According to r2SCAN on HSE06 geometries, the As_Si–C_i center in diamond cubic Si (charge 0, spin 1/2, about Cs symmetry, nucleus: Si with 4 Si at 2.35 to 2.36 Å, 5.38 Å from the atom with the most spin, mean of 2 alike) (remark: sensitive to the k-mesh; the isotropic part lacks core polarization) has a Fermi-contact hyperfine coupling a for silicon-29 of -10.1 MHz and an anisotropic part b of the silicon-29 hyperfine interaction (where A∥ = a + 2b) of -1.25 MHz.